Computed values

Crystal  Case  Theory  Remark  Result
Lu-substituted GaN in the layered hexagonal phase, kept flat, with Lu at 41.7% cation-site occupancy  σ = 0, single SQS configuration, Ga28Lu20N48  r²SCAN  the same calculation in HSE06 missed its lab check  theoretical energy band gap (counting any defect levels) 1.49 eV
RP-phase Sr2TiO4 with 4 Pb_Sr per 4 f.u.  lowest-energy arrangement identified, zero stress, space group P21/m  HSE06 on r²SCAN+rVV10 geometries  not checked against measurements  theoretical energy band gap 3.51 eV
polar orthorhombic (Pca21) HfO2  biaxial strain +2% in the (101) film plane, domain-wall-free switching through Pbcm with oxygen anions penetrating the cation planes  HSE06 on r²SCAN+rVV10 geometries  -  theoretical energy band gap (at the transition state) 5.71 eV
Ruddlesden-Popper phase Sr2TiO4  (001) film clamped to the lattice of SrMoO3, space group Fmm2  DD-PBE0 on r²SCAN+rVV10 geometries  not checked against measurements  theoretical energy band gap 3.75 eV
wurtzite GaN with Sr on 12.5% of the cation sites and Ti on 12.5% of the cation sites  stress-free, one quasi-random Ga36Sr6Ti6N48 cell  HSE06 on r²SCAN+rVV10 geometries  this method missed its lab check  theoretical energy band gap (counting any defect levels) 2.27 eV
rock salt AlN with B on 12.5% of the cation sites  stress-free, one quasi-random Al42B6N48 cell  r²SCAN  the same calculation in HSE06 missed its lab check  theoretical energy band gap (counting any defect levels) 3.91 eV
tetragonal (P42/nmc) HfO2 with Gd on 6.25% of the cation sites and compensating vacancies on 1.56% of the O sites  clamped to the polar phase's (111) plane at +1% biaxial strain, in its own lowest orientation, one quasi-random Hf30Gd2O63 cell  HSE06 on r²SCAN+rVV10 geometries  not checked against measurements; the tetragonal cell is distorted, and is tetragonal only on average; 4f levels left out  theoretical energy band gap (counting any defect levels) 6.00 eV
anatase cell of 16 TiO2 units with 1 Al and 1 P occupying Ti positions  lowest in energy of the arrangements tried, cell shape and volume relaxed, space group P1  HSE06 on r²SCAN+rVV10 geometries  not checked against measurements  theoretical energy band gap 3.64 eV
polar orthorhombic Hf0.5Zr0.5O2 whose cation sites are 6.25% Y and 3.12% Ti, with 1.56% of the O sites vacant to compensate  σ = 0, single SQS configuration, Zr15Hf14Y2TiO63  GGA-PBEsol  not checked against measurements  theoretical energy band gap (counting any defect levels) 2.72 eV
rutile TiO2 with 2 In for Ti and 1 O vacancy in 8 formula units  lowest arrangement found, stress-free, space group Imm2  HSE06 on r²SCAN+rVV10 geometries  not checked against measurements  theoretical energy band gap 3.92 eV
polar orthorhombic (Pca21) HfO2 with Sc on 6.25% of the cation sites, compensating vacancies on 1.56% of the O sites and uncompensated vacancies on 1.56% of the O sites  stress-free, one quasi-random Hf30Sc2O62 cell  HSE06 on r²SCAN+rVV10 geometries  not checked against measurements  theoretical energy band gap (counting any defect levels) 2.40 eV
perovskite (SrTiO3)_4 containing 1 Ti-site Sc and 1 O-site F  lowest in energy of the arrangements tried, cell shape and volume relaxed, space group P1  HSE06 on r²SCAN+rVV10 geometries  not checked against measurements  theoretical energy band gap 3.49 eV